{"compound": "CaSi7N10", "space_group": "Pc, #7", "method": "DFT (r2SCAN)", "mean electron mass [m_e]": 0.58}
{"compound": "Ba3PrInS6", "space_group": "R-3c", "method": "r2SCAN+rVV10", "mean electron mass [m_e]": 0.58}
{"compound": "CaNiF5", "space_group": "P21/c, #14", "method": "r2SCAN+U", "mean electron mass [m_e]": 12.00}
{"compound": "Cs2CoS2", "space_group": "Ibam, #72", "method": "r2SCAN+rVV10", "mean electron mass [m_e]": 4.50}
{"compound": "ScPaI6", "space_group": "C2/m, #12", "method": "r2SCAN+rVV10", "mean electron mass [m_e]": 1.50}
{"compound": "SrBi3Fe3TiO12", "space_group": "R3, #146", "method": "r2SCAN+U", "mean electron mass [m_e]": 14.00}
{"compound": "Li2AgBiCl6", "space_group": "R3, #146", "method": "DFT (r2SCAN)", "mean electron mass [m_e]": 0.94}
{"compound": "Cu6IO8Br", "space_group": "Fm-3m", "method": "DFT (r2SCAN)", "mean electron mass [m_e]": 3.00}